- wurtzite-stannite CdCu2SiSe4: MACE-MPA-0 (machine-learned potential) volume 23.2 Å³/atom